Relaxed structures from a DFT study of interstitial F in Zn2SnO4 (P4122)

They can include metastable forms and reference structures, such as a clean host or a free molecule. Learned potentials proposed many of the starting structures, and made any amorphous part.

A periodic cell (FO160Sn40Zn80, charge -1), relaxed in r2SCAN:
281
Lattice="6.133 12.266 -8.6148 6.133 12.266 8.6148 12.266 -6.133 -8.6148" pbc="T T T"
Zn 17.029 6.15 -15.068
O 18.352 7.714 -15.142
O 16.824 3.209 -13.011
O 16.837 6.065 -12.971
O 16.772 9.315 -13.008
Sn 15.329 4.702 -12.925
O 13.825 6.072 -12.865
O 13.821 9.341 -12.842
Zn 18.369 10.913 -12.85
Zn 16.839 7.696 -11.86
O 15.189 4.565 -10.856
O 15.187 10.688 -10.857
Sn 13.694 3.064 -10.773
O 12.319 4.567 -10.829
Zn 13.639 6.129 -10.77
Sn 13.698 9.196 -10.776
Sn 19.839 9.187 -10.768
O 12.325 10.695 -10.825
O 18.464 10.695 -10.808
Zn 19.792 12.268 -10.762
Zn 13.627 -0.021 -10.744
O 12.324 1.563 -10.716
O 15.214 1.612 -10.702
O 12.321 7.698 -10.716
O 15.19 7.709 -10.686
O 18.454 7.696 -10.713
O 18.459 13.829 -10.712
O 21.335 13.845 -10.682
Zn 10.702 4.58 -9.699
Zn 16.836 4.588 -9.706
Zn 10.71 10.687 -9.706
Zn 16.829 10.71 -9.7
O 13.903 0.142 -8.67
O 13.854 2.962 -8.708
O 13.827 6.196 -8.67
O 7.709 9.051 -8.701
O 13.839 9.06 -8.703
O 7.704 12.29 -8.683
O 13.842 12.323 -8.671
O 19.972 12.322 -8.666
O 19.977 15.184 -8.699
Zn 12.266 -4.74 -8.614
F 12.269 -1.69 -8.618
O 10.631 0.143 -8.561
Zn 12.27 1.341 -8.614
Sn 15.367 1.48 -8.632
O 10.699 6.195 -8.563
O 16.831 6.194 -8.562
Zn 12.264 7.51 -8.615
Zn 18.396 7.509 -8.615
Sn 9.2 7.565 -8.618
Sn 15.33 7.565 -8.62
O 10.734 12.29 -8.562
O 16.835 12.324 -8.565
Zn 12.281 13.638 -8.61
Zn 18.404 13.64 -8.613
Sn 15.338 13.701 -8.621
Sn 21.472 13.698 -8.615
O 10.674 2.964 -8.525
O 10.689 9.056 -8.531
O 16.816 9.063 -8.534
O 16.825 15.195 -8.531
Zn 13.817 -1.533 -7.5
Zn 7.693 4.59 -7.527
Zn 13.822 4.578 -7.539
Zn 7.684 10.7 -7.546
Zn 13.818 10.704 -7.545
Zn 19.966 10.703 -7.538
Zn 19.95 16.817 -7.53
O 15.462 7.702 -6.554
O 9.366 13.808 -6.551
O 15.468 13.843 -6.552
O 9.334 -4.587 -6.505
Sn 10.844 -3.043 -6.49
Zn 10.901 -0.015 -6.486
O 9.32 1.61 -6.528
O 12.208 1.568 -6.513
O 15.487 1.594 -6.545
Sn 10.836 3.067 -6.462
Zn 10.888 6.132 -6.462
Zn 17.019 6.135 -6.456
O 6.075 7.701 -6.514
O 9.338 7.709 -6.547
O 12.205 7.699 -6.514
O 18.34 7.698 -6.518
Sn 4.703 9.206 -6.466
Sn 10.831 9.199 -6.461
Sn 16.956 9.189 -6.463
Zn 17.008 12.264 -6.467
O 12.217 13.825 -6.508
O 18.34 13.828 -6.517
O 21.612 13.846 -6.549
Sn 10.829 15.32 -6.47
Sn 16.964 15.325 -6.457
Zn 17.019 18.394 -6.462
O 9.33 -1.57 -6.394
O 9.339 4.566 -6.373
O 12.208 4.571 -6.403
O 15.475 4.56 -6.375
O 6.076 10.702 -6.403
O 9.336 10.679 -6.378
O 12.209 10.695 -6.403
O 15.464 10.683 -6.383
O 18.335 10.692 -6.422
Zn 10.894 12.263 -6.45
O 12.199 16.83 -6.413
O 15.468 16.816 -6.38
O 18.333 16.826 -6.403
O 21.598 16.812 -6.377
O 12.207 -1.556 -6.194
Zn 13.832 1.549 -5.395
Zn 7.687 1.556 -5.378
Zn 7.694 7.686 -5.389
Zn 13.824 7.689 -5.385
Zn 7.706 13.824 -5.402
Zn 13.831 13.812 -5.384
Zn 19.966 13.826 -5.391
Zn 19.959 19.955 -5.383
O 4.578 3.21 -4.391
O 10.693 3.215 -4.389
O 16.825 3.21 -4.384
O 4.577 6.069 -4.36
O 10.698 6.076 -4.36
O 16.826 6.078 -4.353
O 10.685 9.336 -4.391
O 16.788 9.308 -4.409
Zn 18.433 10.907 -4.382
O 10.705 12.196 -4.351
O 16.816 12.216 -4.387
O 10.693 15.471 -4.397
O 16.813 15.463 -4.388
O 10.694 18.336 -4.365
O 16.827 18.336 -4.362
Zn 6.13 -1.38 -4.311
Sn 9.191 -1.439 -4.322
O 7.689 -0.064 -4.255
O 10.664 -0.04 -4.345
Sn 9.2 4.7 -4.305
Sn 15.33 4.701 -4.305
Zn 6.135 4.753 -4.304
Zn 12.264 4.754 -4.309
O 7.7 6.075 -4.251
O 13.826 6.07 -4.26
Sn 9.198 10.831 -4.31
Sn 15.339 10.821 -4.305
Zn 6.135 10.889 -4.309
Zn 12.273 10.879 -4.301
O 7.702 12.207 -4.257
O 20.002 12.224 -4.271
Sn 9.191 16.958 -4.31
Zn 12.261 17.025 -4.318
Sn 15.329 16.961 -4.31
Zn 18.395 17.02 -4.306
O 13.83 18.337 -4.258
O 13.849 -0.045 -4.228
O 7.711 3.208 -4.219
O 13.848 3.2 -4.226
O 7.712 9.334 -4.225
O 13.837 9.332 -4.217
O 13.837 12.198 -4.249
O 7.742 15.443 -4.206
O 13.837 15.47 -4.233
O 19.972 15.475 -4.229
Zn 4.574 1.558 -3.241
Zn 10.706 1.568 -3.234
Zn 4.579 7.695 -3.242
Zn 10.707 7.692 -3.235
Zn 16.824 7.696 -3.206
Zn 10.706 13.826 -3.24
Zn 16.833 13.807 -3.22
Zn 10.71 19.956 -3.238
Zn 16.842 19.957 -3.238
O 18.454 10.705 -2.423
Zn 7.51 -0.003 -2.159
Sn 7.559 3.065 -2.151
Sn 13.7 3.061 -2.157
O 15.19 4.549 -2.236
O 2.934 4.562 -2.219
O 6.19 4.567 -2.197
O 9.058 4.555 -2.235
O 12.323 4.56 -2.21
Zn 7.504 6.13 -2.152
Zn 13.634 6.129 -2.159
Sn 7.565 9.197 -2.156
O 6.194 10.699 -2.209
O 9.059 10.685 -2.238
O 12.331 10.693 -2.203
O 15.194 10.68 -2.234
Zn 7.508 12.265 -2.158
Sn 13.686 15.334 -2.165
O 9.062 16.817 -2.232
O 12.318 16.837 -2.216
O 15.183 16.825 -2.241
Zn 13.641 18.399 -2.158
Sn 13.699 21.466 -2.157
O 2.935 1.546 -2.109
O 6.195 1.559 -2.106
O 9.061 1.584 -2.07
O 6.194 7.699 -2.101
O 9.059 7.708 -2.071
O 12.314 7.693 -2.104
O 15.165 7.675 -2.059
O 18.447 7.71 -2.085
Sn 13.704 9.187 -2.143
Sn 19.82 9.22 -2.123
Zn 13.647 12.265 -2.146
O 9.065 13.832 -2.064
O 12.316 13.832 -2.105
O 15.176 13.859 -2.071
O 12.325 19.964 -2.103
O 15.194 19.974 -2.074
Zn 4.571 4.568 -1.051
Zn 10.705 4.576 -1.082
Zn 16.843 4.574 -1.082
Zn 10.707 10.709 -1.084
Zn 16.843 10.731 -1.109
Zn 10.705 16.842 -1.08
O 1.706 2.829 -0.089
O 7.718 2.927 -0.083
O 7.705 6.187 -0.052
O 13.796 9.035 -0.075
O 7.709 9.057 -0.084
O 7.694 12.321 -0.055
O 13.809 12.34 -0.052
O 7.71 15.19 -0.083
O 13.816 15.219 -0.088
O 13.832 18.459 -0.056
Sn 3.102 1.379 -0.033
O 13.794 6.16 -0.048
Zn 6.146 7.506 0.005
Zn 12.251 7.517 -0.003
Sn 15.296 7.511 0.036
Sn 9.199 7.564 -0.001
Zn 12.249 13.645 -0.006
Sn 9.195 13.693 0.004
Sn 15.298 13.744 0.015
Zn 12.267 19.774 0
O 4.604 2.9 0.078
O 4.587 6.206 0.054
O 10.695 6.189 0.053
O 16.828 6.157 0.068
O 16.691 8.964 0.092
O 4.583 9.086 0.086
O 10.676 9.063 0.082
O 10.692 12.319 0.054
O 10.683 15.193 0.084
O 10.703 18.454 0.055
O 10.694 21.322 0.08
Zn 7.684 4.568 1.074
Zn 7.686 10.703 1.072
Zn 13.82 10.702 1.058
Zn 4.747 6.134 2.147
O 6.078 7.7 2.105
O 9.338 7.707 2.068
O 12.197 7.693 2.106
O 9.341 13.839 2.068
O 12.204 13.834 2.099
O 3.203 4.547 2.235
Sn 4.708 9.204 2.162
Sn 10.833 9.199 2.152
O 6.076 10.706 2.213
O 9.332 10.681 2.234
O 12.204 10.697 2.2
Zn 10.891 12.264 2.152
Sn 10.833 15.335 2.155
O 9.341 16.82 2.241
O 12.207 16.836 2.207
Zn 10.887 18.4 2.16
Zn 7.697 7.687 3.227
Zn 7.695 13.825 3.237
O 10.681 9.334 4.221
O 10.699 12.2 4.244
Sn 9.195 10.831 4.304
Zn 6.127 10.896 4.314
Sn 9.207 16.958 4.323
O 7.709 9.332 4.388
O 7.693 12.198 4.355
O 7.762 15.442 4.394
O 6.195 10.7 6.403
O 9.065 10.676 6.371
Zn 7.511 12.281 6.455

A periodic cell (FO160Sn40Zn80, charge +1), relaxed in r2SCAN:
281
Lattice="6.133 12.266 -8.6148 6.133 12.266 8.6148 12.266 -6.133 -8.6148" pbc="T T T"
Zn 17.029 6.138 -15.072
O 18.352 7.712 -15.13
O 16.812 3.189 -12.991
O 16.838 6.07 -12.969
O 16.83 9.345 -13.007
Sn 15.339 4.699 -12.924
O 13.84 6.072 -12.861
Zn 18.402 10.891 -12.909
O 13.857 9.339 -12.842
O 19.974 9.337 -12.836
Zn 16.847 7.698 -11.853
Zn 13.614 0.044 -10.941
O 15.2 10.688 -10.856
Sn 13.659 3.093 -10.803
O 15.188 4.535 -10.846
O 12.308 4.585 -10.822
Zn 13.645 6.148 -10.774
Sn 13.707 9.202 -10.773
Sn 19.827 9.192 -10.764
O 12.333 10.7 -10.822
O 18.461 10.7 -10.819
Zn 19.778 12.265 -10.763
O 12.309 1.564 -10.708
O 15.108 1.571 -10.675
O 12.33 7.704 -10.713
O 15.197 7.706 -10.69
O 18.455 7.692 -10.714
O 18.463 13.831 -10.718
O 21.326 13.843 -10.679
Zn 10.689 4.606 -9.689
Zn 16.849 4.599 -9.71
Zn 10.721 10.704 -9.687
Zn 16.838 10.715 -9.695
Zn 12.142 1.515 -8.66
O 13.783 2.935 -8.699
O 13.834 6.191 -8.674
O 7.716 9.07 -8.682
O 13.847 9.059 -8.702
O 7.697 12.329 -8.666
O 13.838 12.322 -8.672
O 19.965 12.331 -8.666
O 19.977 15.194 -8.696
Zn 12.267 -4.759 -8.612
O 10.704 0.081 -8.558
Sn 15.301 1.571 -8.615
O 16.828 6.184 -8.559
Zn 12.267 7.522 -8.614
Zn 18.398 7.508 -8.615
Sn 9.204 7.576 -8.603
Sn 15.334 7.569 -8.621
O 10.705 12.314 -8.555
O 16.831 12.328 -8.563
Zn 12.277 13.629 -8.609
Zn 18.396 13.645 -8.619
Sn 15.333 13.703 -8.613
Sn 21.467 13.703 -8.611
F 13.702 0.073 -8.547
O 10.651 2.959 -8.518
O 10.705 6.203 -8.549
O 10.695 9.064 -8.525
O 16.819 9.059 -8.539
O 16.819 15.198 -8.533
Zn 19.944 10.703 -7.557
Zn 7.694 4.588 -7.526
Zn 13.812 4.619 -7.508
Zn 7.694 10.714 -7.525
Zn 13.819 10.705 -7.544
Zn 19.958 16.841 -7.542
Zn 13.866 -1.743 -7.403
O 15.494 1.555 -6.583
O 9.35 -4.555 -6.545
Sn 10.832 -3.064 -6.459
Zn 10.907 0.012 -6.463
O 9.344 1.578 -6.526
O 12.22 1.587 -6.546
Zn 10.889 6.145 -6.451
Zn 17.023 6.14 -6.458
O 6.075 7.7 -6.506
O 9.343 7.716 -6.534
O 12.212 7.702 -6.513
O 15.472 7.703 -6.549
O 18.335 7.7 -6.521
Sn 4.704 9.201 -6.455
Sn 10.839 9.204 -6.457
Sn 16.959 9.199 -6.472
Zn 10.891 12.266 -6.454
Zn 17.016 12.267 -6.466
O 12.212 13.815 -6.511
O 15.473 13.847 -6.543
O 18.328 13.837 -6.525
O 21.61 13.845 -6.543
O 9.34 13.864 -6.545
Sn 16.962 15.342 -6.462
Zn 17.028 18.403 -6.457
O 9.352 -1.568 -6.38
O 12.217 -1.562 -6.406
Sn 10.821 3.076 -6.439
O 15.472 4.531 -6.38
O 6.072 4.569 -6.401
O 9.335 4.566 -6.362
O 12.201 4.571 -6.396
O 6.075 10.703 -6.396
O 9.342 10.694 -6.373
O 12.212 10.701 -6.403
O 15.466 10.685 -6.379
O 18.329 10.699 -6.427
Sn 10.866 15.334 -6.446
O 15.48 16.826 -6.367
O 18.346 16.835 -6.406
O 21.608 16.819 -6.374
O 12.298 16.759 -6.273
Zn 7.69 1.557 -5.378
Zn 13.822 1.553 -5.384
Zn 7.696 7.688 -5.382
Zn 13.827 7.691 -5.386
Zn 7.701 13.813 -5.377
Zn 13.827 13.824 -5.384
Zn 19.951 13.848 -5.428
Zn 19.972 19.955 -5.385
O 10.713 -0.054 -4.369
O 4.539 3.202 -4.399
O 10.687 3.216 -4.38
O 16.814 3.202 -4.374
O 4.539 6.063 -4.356
O 10.699 6.079 -4.356
O 16.833 6.068 -4.364
O 10.693 9.342 -4.389
O 16.82 9.339 -4.395
O 10.701 12.206 -4.356
O 16.831 12.201 -4.36
O 10.68 15.456 -4.368
O 16.833 15.471 -4.384
O 16.829 18.344 -4.353
Zn 6.143 -1.378 -4.303
Sn 9.207 -1.426 -4.309
O 13.847 -0.063 -4.261
Sn 9.191 4.717 -4.293
Sn 15.33 4.699 -4.301
Zn 6.13 4.765 -4.317
Zn 12.262 4.764 -4.295
O 13.835 6.072 -4.257
O 19.936 9.33 -4.254
Sn 9.204 10.833 -4.305
Sn 15.323 10.83 -4.31
Zn 6.137 10.886 -4.304
Zn 12.268 10.891 -4.305
Zn 18.375 10.861 -4.338
O 19.944 12.204 -4.335
Sn 9.208 16.951 -4.281
Sn 15.334 16.96 -4.299
Zn 18.394 17.043 -4.324
O 10.71 18.333 -4.295
O 7.706 -0.057 -4.249
O 7.719 3.205 -4.228
O 13.848 3.196 -4.227
O 7.688 6.086 -4.229
O 7.71 9.338 -4.222
O 13.845 9.334 -4.222
O 7.701 12.204 -4.248
O 13.834 12.209 -4.247
O 13.875 15.444 -4.188
O 19.968 15.476 -4.237
Zn 12.284 16.97 -4.236
O 13.841 18.34 -4.227
Zn 4.58 1.553 -3.243
Zn 10.715 1.562 -3.234
Zn 4.573 7.665 -3.216
Zn 10.721 7.7 -3.236
Zn 16.834 7.69 -3.241
Zn 10.709 13.81 -3.214
Zn 16.798 13.821 -3.245
Zn 10.718 19.973 -3.183
Zn 16.846 19.962 -3.226
O 2.854 4.55 -2.315
Zn 7.513 -0.001 -2.151
Sn 7.587 3.054 -2.161
Sn 13.7 3.067 -2.151
O 6.2 4.545 -2.24
O 9.061 4.556 -2.229
O 12.33 4.567 -2.208
O 15.194 4.554 -2.234
Sn 7.575 9.189 -2.159
Sn 13.702 9.2 -2.152
Sn 19.805 9.196 -2.177
O 6.198 10.69 -2.205
O 9.059 10.687 -2.236
O 12.328 10.699 -2.206
O 15.197 10.69 -2.236
O 18.47 10.74 -2.195
Zn 13.642 12.263 -2.152
O 9.056 16.817 -2.22
O 12.335 16.831 -2.177
O 15.195 16.825 -2.224
O 2.933 1.601 -2.068
O 6.19 1.572 -2.102
O 9.07 1.569 -2.072
Zn 7.497 6.123 -2.108
Zn 13.646 6.135 -2.149
O 6.176 7.698 -2.058
O 9.072 7.719 -2.073
O 12.332 7.7 -2.096
O 15.2 7.712 -2.072
O 18.448 7.701 -2.098
Zn 7.512 12.262 -2.149
O 9.056 13.838 -2.066
O 12.33 13.83 -2.087
Sn 13.708 15.329 -2.129
Zn 13.656 18.408 -2.141
O 12.34 19.975 -2.082
O 15.203 19.99 -2.058
Sn 13.71 21.48 -2.133
O 15.198 13.839 -2.04
Zn 4.546 4.301 -1.286
Zn 10.71 4.58 -1.076
Zn 16.84 4.577 -1.074
Zn 10.708 10.714 -1.084
Zn 16.837 10.723 -1.079
Zn 10.706 16.84 -1.062
O 3.902 5.907 -0.304
O 1.594 2.935 -0.096
O 7.709 2.93 -0.088
O 13.853 6.19 -0.054
O 7.744 9.074 -0.078
O 13.858 9.06 -0.081
O 7.706 15.187 -0.082
O 13.837 15.196 -0.061
Sn 3.075 1.415 0.003
O 7.79 6.196 -0.043
Zn 12.297 7.51 0.015
Sn 9.262 7.573 -0.011
Sn 15.346 7.568 -0.004
O 7.696 12.324 -0.05
O 13.824 12.315 -0.044
Zn 12.257 13.636 0
Sn 9.197 13.697 0.002
Sn 15.302 13.694 0.032
O 13.839 18.465 -0.043
Zn 12.27 19.779 0.009
O 4.569 2.893 0.089
O 10.748 6.193 0.056
O 16.843 6.193 0.059
Zn 6.266 7.612 0.07
O 4.586 9.044 0.088
O 10.718 9.074 0.09
O 16.834 9.07 0.084
O 10.695 12.321 0.056
O 10.689 15.187 0.081
O 10.703 18.463 0.056
O 10.691 21.33 0.089
O 5.184 5.98 0.396
Zn 7.684 4.579 1.082
Zn 7.708 10.725 1.096
Zn 13.828 10.698 1.084
O 9.368 7.717 2.071
O 12.222 7.701 2.111
O 9.342 13.839 2.071
O 12.212 13.828 2.101
Sn 10.842 15.325 2.146
O 6.139 7.768 2.183
Sn 4.726 9.21 2.188
Sn 10.851 9.204 2.165
O 6.078 10.718 2.213
O 9.349 10.689 2.249
O 12.219 10.705 2.218
Zn 10.89 12.263 2.154
O 9.341 16.812 2.201
Zn 10.893 18.403 2.152
O 3.24 4.557 2.263
Zn 4.901 6.162 2.349
Zn 7.691 13.812 3.216
Zn 7.771 7.704 3.285
O 10.696 9.342 4.234
Sn 9.171 16.947 4.246
Sn 9.212 10.839 4.32
Zn 6.141 10.897 4.322
O 10.711 12.208 4.254
O 7.723 9.356 4.415
O 7.708 12.213 4.37
O 6.195 10.707 6.415
O 9.068 10.706 6.391
Zn 7.514 12.271 6.463

A periodic cell (FO160Sn40Zn80, atomic moments summing to 0.9 μB), relaxed in r2SCAN:
281
Lattice="6.133 12.266 -8.6148 6.133 12.266 8.6148 12.266 -6.133 -8.6148" pbc="T T T"
Zn 17.025 6.138 -15.073
O 18.346 7.715 -15.146
O 16.824 3.211 -13.01
O 16.836 6.071 -12.977
O 16.808 9.335 -13.017
Sn 15.33 4.701 -12.925
O 13.826 6.07 -12.864
Zn 18.372 10.877 -12.876
O 13.839 9.339 -12.845
O 19.979 9.327 -12.835
Zn 16.843 7.694 -11.858
O 15.192 4.568 -10.856
O 15.195 10.688 -10.863
Sn 13.696 3.073 -10.767
O 12.318 4.569 -10.828
Zn 13.641 6.132 -10.769
Sn 13.701 9.197 -10.776
Sn 19.838 9.19 -10.769
O 12.331 10.697 -10.829
O 18.456 10.698 -10.836
Zn 19.789 12.27 -10.767
Zn 13.656 0.007 -10.741
O 12.328 1.563 -10.71
O 15.211 1.611 -10.7
O 12.326 7.7 -10.718
O 15.199 7.716 -10.69
O 18.455 7.701 -10.717
O 18.46 13.824 -10.718
O 21.33 13.837 -10.686
Zn 10.7 4.583 -9.699
Zn 16.838 4.592 -9.705
Zn 10.714 10.684 -9.707
Zn 16.83 10.712 -9.702
O 13.909 0.144 -8.664
O 13.858 2.965 -8.704
O 13.832 6.2 -8.671
O 7.71 9.052 -8.701
O 13.846 9.064 -8.704
O 7.709 12.294 -8.679
O 13.848 12.32 -8.672
O 19.966 12.317 -8.669
O 19.975 15.18 -8.7
Zn 12.27 -4.764 -8.612
F 12.273 -1.646 -8.631
O 10.623 0.141 -8.564
Zn 12.268 1.355 -8.614
Sn 15.373 1.49 -8.627
O 10.701 6.195 -8.562
O 16.832 6.199 -8.561
Zn 12.265 7.51 -8.616
Zn 18.397 7.509 -8.616
Sn 9.201 7.565 -8.617
Sn 15.332 7.57 -8.621
O 10.739 12.289 -8.561
O 16.842 12.319 -8.561
Zn 12.285 13.635 -8.609
Zn 18.404 13.642 -8.613
Sn 15.343 13.699 -8.621
Sn 21.469 13.694 -8.615
O 10.672 2.961 -8.526
O 10.693 9.055 -8.531
O 16.823 9.07 -8.533
O 16.828 15.191 -8.529
Zn 13.857 -1.537 -7.528
Zn 7.691 4.594 -7.525
Zn 13.826 4.589 -7.532
Zn 7.687 10.696 -7.543
Zn 13.82 10.705 -7.543
Zn 19.967 10.705 -7.535
Zn 19.949 16.816 -7.532
O 9.328 -4.585 -6.512
Sn 10.82 -3.067 -6.493
Zn 10.878 0.002 -6.489
O 9.318 1.61 -6.527
O 12.202 1.564 -6.518
O 15.489 1.598 -6.542
Sn 10.833 3.073 -6.464
Zn 10.889 6.133 -6.461
Zn 17.021 6.137 -6.456
O 6.073 7.699 -6.513
O 9.339 7.71 -6.546
O 12.208 7.699 -6.514
O 15.467 7.709 -6.55
O 18.34 7.704 -6.515
Sn 4.7 9.202 -6.464
Sn 10.833 9.198 -6.461
Sn 16.956 9.191 -6.463
Zn 17.01 12.268 -6.462
O 9.364 13.814 -6.547
O 12.219 13.823 -6.508
O 15.476 13.834 -6.547
O 18.34 13.825 -6.512
O 21.606 13.839 -6.544
Sn 10.836 15.318 -6.468
Sn 16.964 15.327 -6.455
Zn 17.018 18.393 -6.462
O 9.34 -1.572 -6.397
O 9.338 4.567 -6.373
O 12.21 4.57 -6.402
O 15.479 4.565 -6.373
O 6.075 10.7 -6.406
O 9.339 10.682 -6.378
O 12.214 10.694 -6.399
O 15.472 10.686 -6.377
O 18.343 10.697 -6.393
Zn 10.898 12.261 -6.447
O 12.199 16.832 -6.411
O 15.467 16.814 -6.379
O 18.335 16.825 -6.401
O 21.598 16.812 -6.377
O 12.218 -1.562 -6.249
Zn 7.677 1.566 -5.376
Zn 13.831 1.552 -5.399
Zn 7.695 7.688 -5.39
Zn 13.824 7.686 -5.386
Zn 7.704 13.819 -5.404
Zn 13.832 13.815 -5.384
Zn 19.961 13.824 -5.384
Zn 19.947 19.95 -5.381
O 10.689 -0.058 -4.36
O 4.56 3.207 -4.388
O 10.691 3.21 -4.392
O 16.827 3.213 -4.382
O 4.57 6.074 -4.356
O 10.699 6.074 -4.36
O 16.829 6.081 -4.351
O 10.689 9.338 -4.39
O 16.819 9.328 -4.395
Zn 18.427 10.873 -4.359
O 10.705 12.198 -4.352
O 16.841 12.196 -4.362
O 10.682 15.471 -4.398
O 16.813 15.46 -4.386
O 10.688 18.34 -4.369
O 16.827 18.336 -4.363
Zn 6.13 -1.378 -4.311
Sn 9.189 -1.434 -4.324
O 7.695 -0.059 -4.258
O 13.823 -0.065 -4.253
Sn 9.199 4.702 -4.306
Sn 15.332 4.701 -4.304
Zn 6.135 4.757 -4.303
Zn 12.265 4.754 -4.309
O 7.699 6.076 -4.252
O 13.829 6.069 -4.258
Sn 9.199 10.831 -4.31
Sn 15.336 10.824 -4.303
Zn 6.135 10.888 -4.31
Zn 12.272 10.881 -4.3
O 7.702 12.21 -4.258
O 19.975 12.206 -4.255
Sn 9.193 16.96 -4.313
Zn 12.26 17.029 -4.317
Sn 15.328 16.962 -4.31
Zn 18.394 17.02 -4.305
O 13.829 18.339 -4.258
O 7.707 3.211 -4.219
O 13.849 3.197 -4.227
O 7.712 9.336 -4.226
O 13.85 9.331 -4.216
O 19.99 9.332 -4.211
O 13.842 12.201 -4.246
O 13.835 15.472 -4.234
O 19.974 15.471 -4.224
Zn 4.584 1.555 -3.24
Zn 10.712 1.565 -3.24
Zn 4.584 7.701 -3.24
Zn 10.705 7.692 -3.236
Zn 16.83 7.69 -3.204
Zn 10.706 13.825 -3.24
Zn 16.834 13.813 -3.214
Zn 10.713 19.959 -3.238
Zn 16.843 19.957 -3.238
O 18.446 10.706 -2.375
Zn 7.513 -0.001 -2.158
Sn 7.566 3.065 -2.151
Sn 13.7 3.06 -2.159
O 15.191 4.548 -2.235
O 2.926 4.562 -2.216
O 6.192 4.565 -2.201
O 9.06 4.554 -2.236
O 12.322 4.556 -2.212
Zn 7.507 6.132 -2.153
Zn 13.63 6.125 -2.16
Sn 7.566 9.199 -2.156
O 6.194 10.702 -2.211
O 9.059 10.689 -2.239
O 12.333 10.695 -2.204
O 15.195 10.679 -2.231
Zn 7.509 12.265 -2.158
Sn 13.684 15.338 -2.166
O 9.054 16.821 -2.239
O 12.313 16.84 -2.219
O 15.182 16.825 -2.241
Zn 13.642 18.399 -2.157
Sn 13.701 21.464 -2.157
O 2.942 1.549 -2.101
O 6.2 1.56 -2.104
O 9.068 1.578 -2.074
O 6.194 7.701 -2.1
O 9.06 7.71 -2.071
O 12.314 7.69 -2.104
O 15.171 7.68 -2.063
O 18.456 7.716 -2.079
Sn 13.697 9.183 -2.145
Sn 19.847 9.2 -2.118
Zn 13.641 12.27 -2.145
O 9.061 13.84 -2.067
O 12.314 13.836 -2.104
O 15.174 13.858 -2.071
O 12.325 19.964 -2.102
O 15.196 19.974 -2.073
Zn 4.586 4.572 -1.051
Zn 10.706 4.575 -1.081
Zn 16.843 4.567 -1.08
Zn 10.706 10.71 -1.085
Zn 16.801 10.725 -1.086
Zn 10.703 16.844 -1.083
O 1.704 2.839 -0.079
O 7.721 2.923 -0.082
O 7.705 6.187 -0.053
O 13.795 6.159 -0.051
O 13.805 9.038 -0.077
O 7.71 9.059 -0.085
O 7.693 12.326 -0.055
O 13.807 12.341 -0.051
O 7.703 15.197 -0.083
O 13.809 15.223 -0.088
O 13.831 18.46 -0.055
Sn 3.109 1.377 -0.022
Zn 6.149 7.509 0.006
Zn 12.25 7.515 -0.003
Sn 15.294 7.51 0.025
Sn 9.2 7.565 -0.002
Sn 9.193 13.698 0.004
Zn 12.245 13.65 -0.006
Sn 15.289 13.752 0.014
Zn 12.266 19.774 -0.001
O 4.599 2.903 0.08
O 4.586 6.208 0.055
O 10.696 6.188 0.054
O 16.828 6.161 0.065
O 16.7 8.974 0.083
O 4.587 9.092 0.089
O 10.68 9.064 0.081
O 10.689 12.323 0.053
O 10.676 15.198 0.084
O 10.7 18.452 0.056
O 10.69 21.318 0.082
Zn 7.686 4.569 1.073
Zn 7.688 10.704 1.071
Zn 13.814 10.704 1.057
Zn 4.756 6.14 2.146
O 6.08 7.705 2.105
O 9.339 7.708 2.067
O 12.197 7.694 2.103
O 9.332 13.847 2.072
O 12.198 13.836 2.1
O 3.202 4.548 2.23
Sn 4.713 9.209 2.165
Sn 10.831 9.199 2.152
O 6.08 10.712 2.214
O 9.334 10.687 2.235
O 12.206 10.698 2.204
Zn 10.889 12.264 2.151
Sn 10.829 15.336 2.155
O 9.334 16.821 2.248
O 12.203 16.835 2.212
Zn 10.889 18.401 2.159
Zn 7.699 7.688 3.227
Zn 7.691 13.822 3.235
O 10.687 9.337 4.221
O 10.701 12.202 4.244
Sn 9.197 10.832 4.304
Zn 6.13 10.895 4.314
Sn 9.209 16.964 4.325
O 7.711 9.336 4.389
O 7.696 12.206 4.363
O 6.195 10.7 6.406
O 9.066 10.68 6.373
Zn 7.512 12.27 6.46
